Formula, Symmetry, Case, observed, Method, Remark, Result
HfZrSeO5, Pm, -0.5% uniaxial strain along [010], -, MVS, doubtful, hole eff. mass (directional harmonic avg.) 0.665 m_e
MoSe2 (molybdenum diselenide), P-6m2, -, "MoSe2 (phase not stated): hole mass 0.75 m_e (monolayer, spin-resolved, heavier of two spin-split valence bands)", PBEsol, -, hole eff. mass (directional harmonic avg.) 1.327 m_e; median of the energy distribution of optical transitions 3.822 eV
Ba2TiSnO6, P4/mmm, +5.4% shear strain between [001] and [110], -, TASK, doubtful, hole eff. mass (directional harmonic avg.) 1.209 m_e
KScHfTiO6, F-43m, -, -, PBEsol, doubtful, hole eff. mass (directional harmonic avg.) 1.061 m_e
UCdO4, R-3m, -, -, PBEsol, -, hole eff. mass (directional harmonic avg.) 1.302 m_e
SrLu2HfO6, R-3, -, -, TASK, -, hole eff. mass (directional harmonic avg.) 3.549 m_e
C6H16I2N2Pd, C2/c, -, -, r²SCAN-L, doubtful, hole eff. mass (directional harmonic avg.) 2.700 m_e
C14H12F12I2N2, P-1, at 2 GPa, -, r²SCAN+D3(BJ), doubtful, hole eff. mass (directional harmonic avg.) 4.082 m_e
alpha-oxygen, C2/m, -, -, HSE06+D3(BJ), -, hole eff. mass (directional harmonic avg.) 4.773 m_e; largest local spin magnetic moment μ_spin 0.834 Bohr magnetons
CsKIn2F6, R3, "+2.4% biaxial strain in the (10-10) plane, other dimensions held", -, LDA, doubtful, hole eff. mass (directional harmonic avg.) 1.671 m_e
CTe2, Pbcn, -2.4% biaxial strain in the (001) plane, -, rVV10, doubtful: the gap is so narrow that the bands may be inverted, hole eff. mass (directional harmonic avg.) 0.224 m_e
GeHfO3, Pm-3m, at 12 GPa, -, MS-PBEl, doubtful, hole eff. mass (directional harmonic avg.) 1.539 m_e
Na2SrCdSb2, P-4m2, -, -, HSE06, doubtful, hole eff. mass (directional harmonic avg.) 0.664 m_e
titania-B, -, -1% uniaxial strain along [100], "unstrained TiO2 (anatase, I41/amd): hole mass 0.8 m_e (298 K)", r2SCAN, -, hole eff. mass (directional harmonic avg.) 3.715 m_e; E_strained − E_unstrained 0.876 meV atom⁻¹; applied uniaxial stress (σ > 0 for tension) -2.174 GPa
C4H4TlI3N2, P-1, +1.5% uniaxial strain along [010], -, rVV10, doubtful, hole eff. mass (directional harmonic avg.) 2.852 m_e
CaGe4O9, C2, +1% biaxial strain in the (010) plane, -, WC, doubtful, hole eff. mass (directional harmonic avg.) 6.055 m_e
ScBi3Al2O9, C2/m, -, -, PBEsol, doubtful, hole eff. mass (directional harmonic avg.) 1.566 m_e
C5N4, R3c, -, -, mBJ, -, hole eff. mass (directional harmonic avg.) 3.211 m_e
Li2C2N2SeS, Pm, -, -, PBEsol, -, hole eff. mass (directional harmonic avg.) 1.270 m_e
Al3N2As, R32, -, -, rVV10, -, hole eff. mass (directional harmonic avg.) 1.057 m_e; shear modulus (VRH average) 15.36 GPa; Young's modulus E in the Hill approximation 40.78 GPa; c11 171.1 GPa; c12 63.02 GPa
LiSr2AuO4, P4/mmm, +1% biaxial strain in the (001) plane, -, mBJ, -, hole eff. mass (directional harmonic avg.) 1.572 m_e
InGa5P2As4, Pm, +1.2% biaxial strain in the (001) plane, -, PBEsol, -, hole eff. mass (directional harmonic avg.) 0.134 m_e; E_strained − E_unstrained 3.141 meV atom⁻¹; avg. in-plane stress (+ = tension) 1.815 GPa
Sc4Au4Te7Se, R3m, -, -, MN15-L, -, hole eff. mass (directional harmonic avg.) 0.243 m_e
CsAsF4, C2, -, -, HSE06, doubtful, hole eff. mass (directional harmonic avg.) 5.556 m_e
GeIBr2, C2/m, -, -, MGGAC, -, hole eff. mass (directional harmonic avg.) 2.142 m_e
CoTeCl, P21/m, -, -, rev-vdW-DF2, doubtful, hole eff. mass (directional harmonic avg.) 1.687 m_e
Ag2CdSiS2Se2, C2, +1.6% biaxial strain in the (001) plane, -, PBEsol+D3(BJ), -, hole eff. mass (directional harmonic avg.) 1.005 m_e
ordered Ge1.5Si1.5N4, C2, on the lattice of Sn3Si3N8, -, GLLB-SC, doubtful, hole eff. mass (directional harmonic avg.) 1.700 m_e
HfSeS4, P2/m, -, -, r²SCAN+D3(BJ), -, hole eff. mass (directional harmonic avg.) 0.226 m_e; shear modulus (VRH average) 25.17 GPa; Young's modulus E in the Hill approximation 61.72 GPa; Hill-averaged Poisson ratio 0.226
CaLiP, P63/mmc, -, -, SCAN+rVV10, -, hole eff. mass (directional harmonic avg.) 0.296 m_e
α-BaCu2Se2, -, +2.4% biaxial strain in the (001) plane, -, r2SCAN, -, hole eff. mass (directional harmonic avg.) 0.441 m_e; E_strained − E_unstrained 7.869 meV atom⁻¹; avg. in-plane stress (+ = tension) 2.380 GPa
orthorhombic antiperovskite Sr3SiO, -, +1.2% biaxial strain in the (001) plane, -, r2SCAN, -, hole eff. mass (directional harmonic avg.) 0.247 m_e; E_strained − E_unstrained 2.032 meV atom⁻¹; avg. in-plane stress (+ = tension) 1.103 GPa